Calculated properties

DFT-r2SCAN predicts that a Zn atom (bonded to 4 O; 3.41 Å from the defect) at interstitial H (charge -1; as H on metal; nearest metals Zn at 1.7 Å, In at 2.0 Å, Zn at 2.7 Å, In at 2.8 Å and Zn at 2.9 Å) in amorphous ternary oxide containing indium and zinc in a mole ratio of 1 to 2 (remark: such values missed their lab check; a learned potential made the glass; usually not the lowest form at this charge; includes a lasting rearrangement of the glass) has a QCC C_Q for Zn-67 of -23.3 MHz and a quadrupolar asymmetry of 0.69.
HSE06 on r2SCAN geometries gives a Zn atom (bonded to 4 O; 3.43 Å from the defect) at an O vacancy (charge 0; the missing O was bonded to 1 Ga and 3 Zn; nearest metals Ga at 1.4 Å, Zn at 1.6 Å, Zn at 2.2 Å, Zn at 2.3 Å and Zn at 3.2 Å) in amorphous ternary oxide containing gallium and zinc in a mole ratio of 1 to 2 (remark: such values missed their lab check; a learned potential made the glass) a QCC C_Q for Zn-67 of 39.5 MHz.
HSE06 on r2SCAN geometries predicts that a Zn atom (bonded to 4 O at 1.95 to 2.05 Å) in amorphous ternary oxide containing indium and zinc in a mole ratio of 1 to 5 (defect-free, quenched sample 6) (remark: such values missed their lab check; a learned potential made the glass) has a QCC C_Q for Zn-67 of 15.7 MHz.
HSE06 on r2SCAN geometries predicts that a Zn atom (bonded to 4 O; 2.61 Å from the defect) at an O vacancy holding two H (charge +2; as one H on metal and a hydroxyl; the missing O was bonded to 2 Ga and 1 Zn; nearest metals Ga at 1.8 Å, Zn at 2.2 Å, Ga at 2.9 Å, Zn at 3.1 Å and Ga at 3.2 Å) in amorphous ternary oxide containing gallium and zinc in a mole ratio of 1 to 1 (remark: such values missed their lab check; a learned potential made the glass) has a QCC C_Q for Zn-67 of 28.5 MHz.